Relaxed structures from a DFT study of CH3OH adsorbed on Ru(10-15) precovered with 8.9 O per nm²

They can include metastable forms and reference structures, such as a clean host or a free molecule. Learned potentials proposed many of the starting structures, and made any amorphous part.

A slab (CH4O13Ru80), relaxed in rev-vdW-DF2 with the first 40 atoms held:
98
Lattice="12.5651 0 0 -1.1695 10.7792 0 0 0 25" pbc="T T F"
Ru 6.883 0.747 6
Ru 6.591 3.442 6
Ru 6.299 6.136 6
Ru 6.006 8.831 6
Ru 0.308 0.034 6.134
Ru 0.016 2.728 6.134
Ru -0.276 5.423 6.134
Ru -0.569 8.118 6.134
Ru 4.544 1.856 6.803
Ru 4.252 4.551 6.803
Ru 3.96 7.246 6.803
Ru 3.667 9.941 6.803
Ru 10.535 1.143 6.937
Ru 10.242 3.838 6.937
Ru 9.95 6.533 6.937
Ru 9.657 9.227 6.937
Ru 2.498 0.271 7.607
Ru 2.205 2.966 7.607
Ru 1.913 5.661 7.607
Ru 1.621 8.355 7.607
Ru 8.196 2.252 7.741
Ru 7.903 4.947 7.741
Ru 7.611 7.642 7.741
Ru 7.318 10.337 7.741
Ru 0.159 1.381 8.411
Ru -0.134 4.075 8.411
Ru -0.426 6.77 8.411
Ru -0.718 9.465 8.411
Ru 6.149 0.667 8.544
Ru 5.857 3.362 8.544
Ru 5.564 6.057 8.544
Ru 5.272 8.752 8.544
Ru 10.385 2.49 9.214
Ru 10.092 5.185 9.214
Ru 9.8 7.88 9.214
Ru 9.508 10.574 9.214
Ru 3.81 1.777 9.348
Ru 3.518 4.471 9.348
Ru 3.225 7.166 9.348
Ru 2.933 9.861 9.348
Ru 8.338 0.905 10.006
Ru 8.049 3.601 10.006
Ru 7.755 6.293 10.007
Ru 7.465 8.989 10.007
Ru 1.781 0.192 10.119
Ru 1.487 2.887 10.122
Ru 1.196 5.584 10.117
Ru 0.902 8.28 10.117
Ru 5.982 2.011 10.805
Ru 5.686 4.707 10.803
Ru 5.392 7.405 10.802
Ru 5.105 10.098 10.803
Ru 11.97 1.302 10.937
Ru 11.679 3.99 10.939
Ru 11.389 6.699 10.947
Ru 11.104 9.368 10.951
Ru 3.93 0.428 11.594
Ru 3.636 3.121 11.598
Ru 3.345 5.814 11.595
Ru 3.047 8.512 11.601
Ru 9.69 2.415 11.846
Ru 9.108 7.802 11.838
Ru 8.813 10.504 11.841
Ru 9.401 5.111 11.855
Ru 1.701 1.541 12.335
Ru 1.408 4.245 12.333
Ru 1.123 6.938 12.329
Ru 0.816 9.631 12.337
Ru 7.487 0.812 12.515
Ru 7.193 3.51 12.513
Ru 6.895 6.204 12.503
Ru 6.598 8.895 12.512
O 9.305 1.009 13.25
Ru 11.971 2.661 13.165
O 9.01 3.705 13.249
Ru 11.693 5.348 13.162
Ru 11.384 8.05 13.215
O 8.414 9.093 13.238
Ru 11.098 10.752 13.161
O 8.703 6.408 13.276
Ru 5.285 1.939 13.353
Ru 4.995 4.632 13.355
Ru 4.701 7.325 13.355
Ru 4.407 10.024 13.354
O 0.157 6.811 14.046
O 0.69 1.44 14.061
O 0.405 4.127 14.061
O -0.165 9.545 14.073
O 5.257 0.572 14.696
O 4.962 3.267 14.696
O 4.673 5.961 14.698
H 9.405 7.297 14.722
O 4.388 8.656 14.696
O 10.246 7.699 15.052
H 9.418 9.58 15.513
C 9.988 8.769 15.993
H 10.964 9.132 16.333
H 9.424 8.361 16.842

A slab (CH4O13Ru80), relaxed in rev-vdW-DF2 with the first 40 atoms held:
98
Lattice="12.5651 0 0 -1.1695 10.7792 0 0 0 25" pbc="T T F"
Ru 6.883 0.747 6
Ru 6.591 3.442 6
Ru 6.299 6.136 6
Ru 6.006 8.831 6
Ru 0.308 0.034 6.134
Ru 0.016 2.728 6.134
Ru -0.276 5.423 6.134
Ru -0.569 8.118 6.134
Ru 4.544 1.856 6.803
Ru 4.252 4.551 6.803
Ru 3.96 7.246 6.803
Ru 3.667 9.941 6.803
Ru 10.535 1.143 6.937
Ru 10.242 3.838 6.937
Ru 9.95 6.533 6.937
Ru 9.657 9.227 6.937
Ru 2.498 0.271 7.607
Ru 2.205 2.966 7.607
Ru 1.913 5.661 7.607
Ru 1.621 8.355 7.607
Ru 8.196 2.252 7.741
Ru 7.903 4.947 7.741
Ru 7.611 7.642 7.741
Ru 7.318 10.337 7.741
Ru 0.159 1.381 8.411
Ru -0.134 4.075 8.411
Ru -0.426 6.77 8.411
Ru -0.718 9.465 8.411
Ru 6.149 0.667 8.544
Ru 5.857 3.362 8.544
Ru 5.564 6.057 8.544
Ru 5.272 8.752 8.544
Ru 10.385 2.49 9.214
Ru 10.092 5.185 9.214
Ru 9.8 7.88 9.214
Ru 9.508 10.574 9.214
Ru 3.81 1.777 9.348
Ru 3.518 4.471 9.348
Ru 3.225 7.166 9.348
Ru 2.933 9.861 9.348
Ru 8.352 0.904 10.013
Ru 8.057 3.613 10.015
Ru 7.766 6.299 9.999
Ru 7.452 8.981 10.007
Ru 1.744 0.194 10.086
Ru 1.47 2.889 10.137
Ru 1.186 5.576 10.136
Ru 0.895 8.263 10.122
Ru 5.98 2.01 10.781
Ru 5.685 4.71 10.771
Ru 5.391 7.412 10.809
Ru 5.09 10.088 10.821
Ru 11.674 4.002 10.949
Ru 11.362 6.658 10.931
Ru 11.132 9.386 10.938
Ru 11.931 1.301 10.952
Ru 3.66 3.138 11.599
Ru 3.332 5.82 11.619
Ru 3.074 8.488 11.609
Ru 3.982 0.446 11.66
Ru 8.78 10.509 11.732
Ru 9.616 2.383 11.809
Ru 9.341 5.158 11.84
Ru 9.108 7.772 11.752
Ru 1.415 4.201 12.346
Ru 0.731 9.608 12.323
Ru 1.549 1.534 12.356
Ru 6.986 6.12 12.446
Ru 1.049 6.968 12.366
Ru 7.566 0.923 12.462
Ru 6.624 8.896 12.522
Ru 7.377 3.527 12.617
O 8.453 9.087 13.131
Ru 11.611 5.344 13.236
Ru 11.367 8.133 13.226
O 2.775 0.305 13.299
Ru 11.865 2.546 13.257
Ru 4.946 4.638 13.343
Ru 10.957 10.649 13.26
Ru 5.305 2.022 13.354
Ru 4.749 7.317 13.352
Ru 4.506 10.057 13.367
O 8.599 2.229 13.585
O 8.279 5.071 13.616
O 0.35 3.997 13.999
O 0.078 6.848 14.082
O 11.189 1.252 14.35
O 10.91 9.282 14.635
O 5.289 0.612 14.664
O 4.737 3.272 14.675
H 9.47 5.199 14.693
O 4.618 5.97 14.688
O 4.655 8.694 14.694
O 10.41 5.329 15.032
H 10.453 3.381 15.842
C 10.678 4.42 16.129
H 11.736 4.525 16.388
H 10.052 4.722 16.979

A slab (CH4O13Ru80), relaxed in rev-vdW-DF2 with the first 40 atoms held:
98
Lattice="12.5651 0 0 -1.1695 10.7792 0 0 0 25" pbc="T T F"
Ru 6.883 0.747 6
Ru 6.591 3.442 6
Ru 6.299 6.136 6
Ru 6.006 8.831 6
Ru 0.308 0.034 6.134
Ru 0.016 2.728 6.134
Ru -0.276 5.423 6.134
Ru -0.569 8.118 6.134
Ru 4.544 1.856 6.803
Ru 4.252 4.551 6.803
Ru 3.96 7.246 6.803
Ru 3.667 9.941 6.803
Ru 10.535 1.143 6.937
Ru 10.242 3.838 6.937
Ru 9.95 6.533 6.937
Ru 9.657 9.227 6.937
Ru 2.498 0.271 7.607
Ru 2.205 2.966 7.607
Ru 1.913 5.661 7.607
Ru 1.621 8.355 7.607
Ru 8.196 2.252 7.741
Ru 7.903 4.947 7.741
Ru 7.611 7.642 7.741
Ru 7.318 10.337 7.741
Ru 0.159 1.381 8.411
Ru -0.134 4.075 8.411
Ru -0.426 6.77 8.411
Ru -0.718 9.465 8.411
Ru 6.149 0.667 8.544
Ru 5.857 3.362 8.544
Ru 5.564 6.057 8.544
Ru 5.272 8.752 8.544
Ru 10.385 2.49 9.214
Ru 10.092 5.185 9.214
Ru 9.8 7.88 9.214
Ru 9.508 10.574 9.214
Ru 3.81 1.777 9.348
Ru 3.518 4.471 9.348
Ru 3.225 7.166 9.348
Ru 2.933 9.861 9.348
Ru 8.355 0.902 9.987
Ru 8.05 3.599 9.99
Ru 7.761 6.299 9.986
Ru 7.465 8.995 9.99
Ru 1.477 2.884 10.112
Ru 0.891 8.274 10.113
Ru 1.788 0.194 10.17
Ru 1.198 5.582 10.172
Ru 5.971 2.002 10.814
Ru 5.655 4.703 10.835
Ru 5.385 7.417 10.81
Ru 5.097 10.101 10.797
Ru 11.973 1.295 10.921
Ru 11.68 3.992 10.92
Ru 11.384 6.687 10.92
Ru 11.091 9.384 10.919
Ru 3.957 0.421 11.634
Ru 3.695 3.135 11.612
Ru 3.368 5.815 11.59
Ru 3.106 8.524 11.632
Ru 9.691 2.413 11.816
Ru 9.401 5.111 11.812
Ru 9.1 7.805 11.814
Ru 8.818 10.5 11.813
Ru 1.621 1.497 12.432
Ru 1.322 4.273 12.433
Ru 1.039 6.88 12.435
Ru 0.742 9.651 12.428
Ru 7.5 0.804 12.524
Ru 7.242 3.52 12.484
Ru 6.944 6.211 12.481
Ru 6.593 8.915 12.547
O 9.326 1.012 13.232
Ru 11.918 2.65 13.188
O 9.049 3.709 13.232
Ru 11.62 5.346 13.166
O 8.752 6.404 13.235
Ru 11.329 8.049 13.185
O 8.431 9.095 13.22
Ru 11.044 10.736 13.17
Ru 5.38 1.894 13.32
O 2.62 3.012 13.264
Ru 4.78 7.344 13.324
O 2.052 8.37 13.317
Ru 4.489 10.081 13.294
Ru 5.089 4.675 13.401
O 0.545 1.406 14.174
O 0.241 4.125 14.169
O -0.05 6.798 14.165
O -0.32 9.515 14.17
O 5.157 3.154 14.638
O 4.763 6.108 14.694
H 2.628 9.152 14.8
O 3.307 9.806 15.107
H 3.064 0.589 15.269
C 3.827 0.077 15.876
H 4.609 0.781 16.18
H 2.194 10.402 16.762

A slab (CH4O13Ru80), relaxed in rev-vdW-DF2 with the first 40 atoms held:
98
Lattice="12.5651 0 0 -1.1695 10.7792 0 0 0 25" pbc="T T F"
Ru 6.883 0.747 6
Ru 6.591 3.442 6
Ru 6.299 6.136 6
Ru 6.006 8.831 6
Ru 0.308 0.034 6.134
Ru 0.016 2.728 6.134
Ru -0.276 5.423 6.134
Ru -0.569 8.118 6.134
Ru 4.544 1.856 6.803
Ru 4.252 4.551 6.803
Ru 3.96 7.246 6.803
Ru 3.667 9.941 6.803
Ru 10.535 1.143 6.937
Ru 10.242 3.838 6.937
Ru 9.95 6.533 6.937
Ru 9.657 9.227 6.937
Ru 2.498 0.271 7.607
Ru 2.205 2.966 7.607
Ru 1.913 5.661 7.607
Ru 1.621 8.355 7.607
Ru 8.196 2.252 7.741
Ru 7.903 4.947 7.741
Ru 7.611 7.642 7.741
Ru 7.318 10.337 7.741
Ru 0.159 1.381 8.411
Ru -0.134 4.075 8.411
Ru -0.426 6.77 8.411
Ru -0.718 9.465 8.411
Ru 6.149 0.667 8.544
Ru 5.857 3.362 8.544
Ru 5.564 6.057 8.544
Ru 5.272 8.752 8.544
Ru 10.385 2.49 9.214
Ru 10.092 5.185 9.214
Ru 9.8 7.88 9.214
Ru 9.508 10.574 9.214
Ru 3.81 1.777 9.348
Ru 3.518 4.471 9.348
Ru 3.225 7.166 9.348
Ru 2.933 9.861 9.348
Ru 8.351 0.9 10.011
Ru 8.057 3.606 10.008
Ru 7.758 6.3 10
Ru 7.47 8.987 10.01
Ru 1.777 0.182 10.1
Ru 1.481 2.89 10.089
Ru 1.176 5.588 10.115
Ru 0.9 8.277 10.134
Ru 5.972 2.011 10.804
Ru 5.688 4.71 10.803
Ru 5.391 7.399 10.808
Ru 5.086 10.095 10.812
Ru 11.981 1.299 10.93
Ru 11.116 9.391 10.941
Ru 11.682 3.995 10.97
Ru 11.401 6.682 10.953
Ru 3.936 0.421 11.589
Ru 3.662 3.132 11.575
Ru 3.34 5.805 11.597
Ru 3.06 8.522 11.59
Ru 9.653 2.403 11.83
Ru 9.391 5.11 11.835
Ru 9.113 7.803 11.844
Ru 8.794 10.506 11.827
Ru 1.631 1.621 12.315
Ru 1.349 4.138 12.347
Ru 1.136 6.91 12.343
Ru 0.793 9.67 12.341
Ru 7.481 0.811 12.503
Ru 7.169 3.503 12.519
Ru 6.905 6.204 12.512
Ru 6.604 8.897 12.516
Ru 11.108 10.752 13.121
Ru 12.011 2.572 13.186
O 8.976 3.692 13.214
O 8.729 6.398 13.24
Ru 11.422 8.056 13.178
O 8.436 9.104 13.234
O 9.302 1.01 13.288
Ru 11.685 5.402 13.282
Ru 5.289 1.93 13.356
Ru 4.992 4.643 13.354
Ru 4.696 7.325 13.353
Ru 4.412 10.02 13.363
O 1.363 2.84 13.926
O 0.167 6.822 14.083
O -0.188 9.585 14.094
O 11.268 3.987 14.346
H 10.327 1.021 14.61
O 5.265 0.574 14.706
O 4.946 3.263 14.684
O 4.681 5.962 14.703
O 4.395 8.656 14.701
O 11.312 1.047 14.816
C 11.651 1.191 16.225
H 0.179 1.244 16.275
H 11.206 2.122 16.597
H 11.278 0.317 16.773

A slab (CH4O13Ru80), relaxed in rev-vdW-DF2 with the first 40 atoms held:
98
Lattice="12.5651 0 0 -1.1695 10.7792 0 0 0 25" pbc="T T F"
Ru 6.883 0.747 6
Ru 6.591 3.442 6
Ru 6.299 6.136 6
Ru 6.006 8.831 6
Ru 0.308 0.034 6.134
Ru 0.016 2.728 6.134
Ru -0.276 5.423 6.134
Ru -0.569 8.118 6.134
Ru 4.544 1.856 6.803
Ru 4.252 4.551 6.803
Ru 3.96 7.246 6.803
Ru 3.667 9.941 6.803
Ru 10.535 1.143 6.937
Ru 10.242 3.838 6.937
Ru 9.95 6.533 6.937
Ru 9.657 9.227 6.937
Ru 2.498 0.271 7.607
Ru 2.205 2.966 7.607
Ru 1.913 5.661 7.607
Ru 1.621 8.355 7.607
Ru 8.196 2.252 7.741
Ru 7.903 4.947 7.741
Ru 7.611 7.642 7.741
Ru 7.318 10.337 7.741
Ru 0.159 1.381 8.411
Ru -0.134 4.075 8.411
Ru -0.426 6.77 8.411
Ru -0.718 9.465 8.411
Ru 6.149 0.667 8.544
Ru 5.857 3.362 8.544
Ru 5.564 6.057 8.544
Ru 5.272 8.752 8.544
Ru 10.385 2.49 9.214
Ru 10.092 5.185 9.214
Ru 9.8 7.88 9.214
Ru 9.508 10.574 9.214
Ru 3.81 1.777 9.348
Ru 3.518 4.471 9.348
Ru 3.225 7.166 9.348
Ru 2.933 9.861 9.348
Ru 8.35 0.907 10.008
Ru 8.066 3.604 10.023
Ru 7.764 6.298 10.003
Ru 7.436 8.992 9.992
Ru 1.78 0.184 10.148
Ru 1.483 2.892 10.131
Ru 1.191 5.583 10.148
Ru 0.882 8.278 10.115
Ru 5.986 2.013 10.777
Ru 5.691 4.709 10.773
Ru 5.391 7.42 10.803
Ru 5.102 10.086 10.803
Ru 11.941 1.302 10.923
Ru 11.664 3.981 10.917
Ru 11.358 6.697 10.944
Ru 11.122 9.368 10.937
Ru 3.943 0.462 11.621
Ru 3.632 3.119 11.618
Ru 3.365 5.787 11.618
Ru 3.104 8.514 11.64
Ru 9.074 7.789 11.741
Ru 9.631 2.374 11.848
Ru 9.327 5.138 11.838
Ru 8.79 10.521 11.752
Ru 1.65 1.524 12.355
Ru 1.374 4.248 12.355
Ru 1.042 6.898 12.426
Ru 0.749 9.647 12.439
Ru 7.556 0.93 12.469
Ru 6.989 6.115 12.46
Ru 6.64 8.909 12.515
Ru 7.403 3.543 12.62
Ru 11.591 5.323 13.144
Ru 11.006 10.756 13.143
Ru 11.893 2.645 13.152
Ru 11.262 7.999 13.229
O 8.477 9.11 13.163
Ru 5.246 1.961 13.349
Ru 4.964 4.603 13.348
O 2.035 8.394 13.302
Ru 4.812 7.287 13.355
Ru 4.505 10.089 13.356
O 8.601 2.22 13.606
O 8.299 5.111 13.616
O 0.321 4.109 14.048
O 0.612 1.432 14.067
O -0.024 6.75 14.119
O -0.374 9.526 14.127
O 5.257 0.587 14.697
O 4.728 3.242 14.669
O 4.679 5.948 14.696
H 9.181 7.142 14.74
O 4.731 8.694 14.658
O 10.024 7.554 15.021
H 9.172 9.395 15.588
C 9.766 8.577 16.02
H 10.746 8.941 16.346
H 9.233 8.118 16.863

A slab (CH4O13Ru80), relaxed in rev-vdW-DF2 with the first 40 atoms held:
98
Lattice="12.5651 0 0 -1.1695 10.7792 0 0 0 25" pbc="T T F"
Ru 6.883 0.747 6
Ru 6.591 3.442 6
Ru 6.299 6.136 6
Ru 6.006 8.831 6
Ru 0.308 0.034 6.134
Ru 0.016 2.728 6.134
Ru -0.276 5.423 6.134
Ru -0.569 8.118 6.134
Ru 4.544 1.856 6.803
Ru 4.252 4.551 6.803
Ru 3.96 7.246 6.803
Ru 3.667 9.941 6.803
Ru 10.535 1.143 6.937
Ru 10.242 3.838 6.937
Ru 9.95 6.533 6.937
Ru 9.657 9.227 6.937
Ru 2.498 0.271 7.607
Ru 2.205 2.966 7.607
Ru 1.913 5.661 7.607
Ru 1.621 8.355 7.607
Ru 8.196 2.252 7.741
Ru 7.903 4.947 7.741
Ru 7.611 7.642 7.741
Ru 7.318 10.337 7.741
Ru 0.159 1.381 8.411
Ru -0.134 4.075 8.411
Ru -0.426 6.77 8.411
Ru -0.718 9.465 8.411
Ru 6.149 0.667 8.544
Ru 5.857 3.362 8.544
Ru 5.564 6.057 8.544
Ru 5.272 8.752 8.544
Ru 10.385 2.49 9.214
Ru 10.092 5.185 9.214
Ru 9.8 7.88 9.214
Ru 9.508 10.574 9.214
Ru 3.81 1.777 9.348
Ru 3.518 4.471 9.348
Ru 3.225 7.166 9.348
Ru 2.933 9.861 9.348
Ru 8.371 0.912 10.03
Ru 8.04 3.607 9.981
Ru 7.777 6.301 10.006
Ru 7.459 8.98 9.983
Ru 1.78 0.167 10.145
Ru 1.461 2.899 10.109
Ru 1.185 5.551 10.136
Ru 0.872 8.291 10.104
Ru 5.968 2.013 10.825
Ru 5.667 4.693 10.824
Ru 5.367 7.413 10.826
Ru 5.098 10.096 10.816
Ru 11.95 1.292 10.933
Ru 11.704 4.004 10.914
Ru 11.413 6.692 10.944
Ru 11.108 9.392 10.901
Ru 3.96 0.425 11.6
Ru 3.69 3.128 11.638
Ru 3.371 5.806 11.598
Ru 3.098 8.525 11.641
Ru 9.663 2.374 11.735
Ru 8.786 10.546 11.734
Ru 9.397 5.123 11.816
Ru 9.111 7.798 11.825
Ru 1.565 1.494 12.343
Ru 1.045 6.897 12.323
Ru 7.567 0.821 12.507
Ru 7.243 3.495 12.492
Ru 1.242 4.321 12.477
Ru 6.926 6.208 12.49
Ru 6.655 8.923 12.485
Ru 0.657 9.689 12.474
Ru 12.15 0.059 13.156
Ru 11.849 2.562 13.164
O 9.1 3.631 13.195
Ru 11.637 5.482 13.217
Ru 11.361 7.966 13.226
O 8.495 9.201 13.195
O 2.507 2.965 13.251
O 8.703 6.399 13.253
O 1.947 8.368 13.281
Ru 5.356 1.93 13.361
Ru 5.09 4.655 13.381
Ru 4.803 7.33 13.38
Ru 4.472 10.045 13.354
O 0.115 3.98 14.178
O -0.449 9.636 14.187
H 9.389 1.254 14.361
O 8.441 1.053 14.527
O 5.337 0.58 14.717
O 5.117 3.28 14.704
O 4.865 5.986 14.737
O 11.349 6.699 14.663
O 4.576 8.689 14.709
H 7.607 9.957 15.439
C 8.331 0.155 15.673
H 7.265 0.057 15.892
H 8.849 0.627 16.518
